Computed values

gas-phase protolysis Ir(acac)(cod) + (CH3)2NNH2 → Ir(CH3N(CH3)NH)(cod) + Hacac, Hacac: acetylacetone (enol), acac: acetylacetonate, cod: 1,5-cyclooctadiene / transition-state theory with Eckart tunneling on ωB97M-V//ωB97X-D3(BJ) (remark: this method missed its lab check on rates) / log10 rate constant (cm3 molecule-1 s-1, 100 °C, high-P limit) -25.9 / log10 rate constant (cm3 molecule-1 s-1, 200 °C, high-P limit) -23.8 / log10 rate constant (cm3 molecule-1 s-1, 300 °C, high-P limit) -22.4 / log10 rate constant (cm3 molecule-1 s-1, 400 °C, high-P limit) -21.4